First-principles data

- YCoGa4 intermetallic [Cmcm]: DFT (r2SCAN) ⟨q_Bader⟩(Y) 1.62 e, ⟨q_Bader⟩(Co) -0.72 e, ⟨q_Bader⟩(Ga) -0.22 e
- Y2MgAl3 [P63/mmc]: DFT (r2SCAN) ⟨q_Bader⟩(Y) 1.36 e, ⟨q_Bader⟩(Mg) 1.41 e, ⟨q_Bader⟩(Al) -1.37 e
- Zr8O2N3 [C2/m]: DFT (r2SCAN) ⟨q_Bader⟩(Zr) 1.09 e, ⟨q_Bader⟩(O) -1.49 e, ⟨q_Bader⟩(N) -1.91 e
- gold antimonide (Au2Sb3) [R-3m]: r²SCAN+rVV10 ⟨q_Bader⟩(Au) -0.54 e, ⟨q_Bader⟩(Sb) 0.36 e
- MgNi14Ir intermetallic [Amm2]: DFT (r2SCAN) ⟨q_Bader⟩(Mg) 1.60 e, ⟨q_Bader⟩(Ni) -0.05 e, ⟨q_Bader⟩(Ir) -0.93 e
- Ta5W4Mo [P4/mmm]: DFT (r2SCAN) ⟨q_Bader⟩(Ta) 0.67 e, ⟨q_Bader⟩(W) -0.71 e, ⟨q_Bader⟩(Mo) -0.53 e
- CsSbH2Cl8 [P-1]: r²SCAN+rVV10 ⟨q_Bader⟩(Cs) 0.89 e, ⟨q_Bader⟩(Sb) 2.36 e, ⟨q_Bader⟩(H) 0.36 e, ⟨q_Bader⟩(Cl) -0.50 e
- copper magnesium indium sulfide (Cu2MgIn2S5) [Cm]: DFT (r2SCAN) ⟨q_Bader⟩(Cu) 0.53 e, ⟨q_Bader⟩(Mg) 1.67 e, ⟨q_Bader⟩(In) 1.31 e, ⟨q_Bader⟩(S) -1.07 e
- Y6AlTe3Se2 [C2/m]: r²SCAN+rVV10 ⟨q_Bader⟩(Y) 1.62 e, ⟨q_Bader⟩(Al) -1.99 e, ⟨q_Bader⟩(Te) -1.47 e, ⟨q_Bader⟩(Se) -1.67 e
- TlFeMo2O8 [Pnma]: r²SCAN+U ⟨q_Bader⟩(Tl) 0.85 e, ⟨q_Bader⟩(Fe) 2.05 e, ⟨q_Bader⟩(Mo) 2.77 e, ⟨q_Bader⟩(O) -1.06 e
- SrPd2Pt3 intermetallic [P6/mmm]: DFT (r2SCAN) ⟨q_Bader⟩(Sr) 1.47 e, ⟨q_Bader⟩(Pd) -0.13 e, ⟨q_Bader⟩(Pt) -0.40 e
- Zr2PS2 [R-3m]: r²SCAN+rVV10 ⟨q_Bader⟩(Zr) 1.97 e, ⟨q_Bader⟩(P) -1.76 e, ⟨q_Bader⟩(S) -1.09 e